{"compound": "Sc6TiAlN8", "space_group": "Fm-3m", "method": "WC", "remark": "doubtful: it includes the strain energy of another functional's geometry", "mixing energy relative to Sc3AlN4 and Sc3TiN4 in the Pm-3m structure [meV per atom]": 11.33}